Computed values

orthorhombic HoAu₄ intermetallic (Pnma) by PBE => energy of formation -0.59 eV/atom